LaCo2Ge2 (I4/mmm) / vdW-DF-C09 / density of states within about 0.4 eV of the Fermi level: 0.870 states/eV per atom
FeCoSb2PS (Pm), SL with (m, n) = (1, 1) / PBEsol / density of states within about 0.4 eV of the Fermi level: 0.432 states/eV per atom / spin polarisation near the Fermi level: -23.13 % / largest spin moment on one atom: 0.794 μB
SrCaScReO6 (F-43m), 1 + 1 superlattice / PBEsol / density of states within about 0.4 eV of the Fermi level: 0.386 states/eV per atom
CuIr (P4/mmm), 1 + 1 superlattice / r2SCAN / density of states within about 0.4 eV of the Fermi level: 1.346 states/eV per atom
SrPdPt (P-4m2), SL with (m, n) = (2, 2) / WC / density of states within about 0.4 eV of the Fermi level: 0.540 states/eV per atom
NbWS3Te (P3m1), SL with (m, n) = (2, 2) / PBEsol (remark: doubtful) / density of states within about 0.4 eV of the Fermi level: 0.444 states/eV per atom
TiNbCo2Pt2Al2 (Pmmm), SL with (m, n) = (1, 1) / LDA (VWN) (remark: doubtful: the average over energy may be far from the value at the Fermi level itself, and can even change the other way) / density of states within about 0.4 eV of the Fermi level: 1.007 states/eV per atom
PdFe2 (I4/mmm) / RPBE / density of states within about 0.4 eV of the Fermi level: 0.866 states/eV per atom / spin polarisation near the Fermi level: -64.88 % / largest spin moment on one atom: 2.874 μB
WSiC2 (P6_3mc) / vdW-DF-cx / density of states within about 0.4 eV of the Fermi level: 0.454 states/eV per atom
PdNiGeSi (Pmm2) / r2SCAN / density of states within about 0.4 eV of the Fermi level: 0.294 states/eV per atom
MoWSi2C4 (P3m1), SL with (m, n) = (2, 2) / PBEsol / density of states within about 0.4 eV of the Fermi level: 0.419 states/eV per atom
cubic Nb3Sn / r2SCAN (remark: doubtful) / density of states within about 0.4 eV of the Fermi level: 1.027 states/eV per atom
HfNbCN (R3m), SL with (m, n) = (2, 2) / WC / density of states within about 0.4 eV of the Fermi level: 0.322 states/eV per atom
CoPd (P-6m2), SL with (m, n) = (3, 3) / PBEsol / density of states within about 0.4 eV of the Fermi level: 1.088 states/eV per atom / spin polarisation near the Fermi level: -48.51 % / largest spin moment on one atom: 1.823 μB / Drude plasma energy (mean over directions): 5.792 eV / Drude plasma energy (in the basal plane): 6.343 eV / Drude plasma energy (along c): 4.491 eV [measured: CoPd (phase not stated): ordered moment 2 μB (for Co, neutron diffraction)]
Heusler Co2MnTi / r2SCAN (remark: doubtful) / density of states within about 0.4 eV of the Fermi level: 0.376 states/eV per atom / spin polarisation near the Fermi level: 66.42 % / largest spin moment on one atom: 3.405 μB
HfTiNbN3 (P3m1) / AM05 / density of states within about 0.4 eV of the Fermi level: 0.374 states/eV per atom
InGaSbBi (R3m), SL with (m, n) = (1, 1) / PBE+D3 / density of states within about 0.4 eV of the Fermi level: 0.123 states/eV per atom
PtPdTe2SeS (Pm), SL with (m, n) = (1, 1) / r2SCAN / density of states within about 0.4 eV of the Fermi level: 0.337 states/eV per atom
In3NPAs (P3m1) / PBE / density of states within about 0.4 eV of the Fermi level: 0.122 states/eV per atom
B2 MgLi / PBE+D4 / density of states within about 0.4 eV of the Fermi level: 0.407 states/eV per atom
Co2Pt2CuNi (Pmn21), 2 + 2 superlattice / PBEsol (remark: doubtful: the average over energy may be far from the value at the Fermi level itself, and can even change the other way) / density of states within about 0.4 eV of the Fermi level: 1.065 states/eV per atom
Ag3Au3Sn2 (P-6m2) / LDA (remark: doubtful: the average over energy may be far from the value at the Fermi level itself, and can even change the other way) / density of states within about 0.4 eV of the Fermi level: 0.293 states/eV per atom
Ba3SrBiSb (Imm2), 1 + 1 superlattice / optB88-vdW / density of states within about 0.4 eV of the Fermi level: 0.437 states/eV per atom / shear modulus (Hill average): 14.87 GPa / Young's modulus (Hill average): 37.33 GPa / highest zone-centre vibration of the computed cell: 114.2 cm⁻¹
Mg2CdAsP (Pmm2), SL with (m, n) = (1, 1) / r2SCAN / density of states within about 0.4 eV of the Fermi level: 0.081 states/eV per atom